Simulation summary

GeHgSr₂ (Fm3̄m, cubic) by r²SCAN -> a 7.804 Å